DFT results

Calculations on IrZrSi in No. 62 with DFT-PBEsol yield a bulk modulus of 219 GPa.
Calculations on AuRu2Ti3 in No. 123 with PET-OMAD-S (machine-learned potential) yield a bulk modulus of 178 GPa.
Calculations on PtTe5 in No. 10 with DFT-PBEsol yield a bulk modulus of 45 GPa.
With DFT-PBEsol, we obtain for BaZnGa2Al in I-4m2 a bulk modulus of 58 GPa.
With SevenNet-l3i5 (machine-learned potential), we obtain for PdK2S3 in No. 12 a bulk modulus of 42 GPa.
With DFT-HSE06, we obtain for Zn3MgTe2SSe in No. 38 a bulk modulus of 53 GPa.
Calculations on Ga3AsS2 in No. 71 with DFT-HSE06 yield a bulk modulus of 73 GPa.
Calculations on Ag2CaSr in No. 123 with PET-OMAD-S (machine-learned potential) yield a bulk modulus of 35 GPa.
With DFT-PBEsol, we obtain for Al2SeSTe in No. 9 a bulk modulus of 26 GPa.
Calculations on KSnAs in P3m1 with DFT-HSE06 yield a bulk modulus of 27 GPa.
With PET-OMat-S (machine-learned potential), we obtain for Al2CuPt3 in No. 156 a bulk modulus of 156 GPa.
Calculations on FeAg2SiS4 in No. 42 with MACE-MPA-0 (machine-learned potential) yield a bulk modulus of 60 GPa.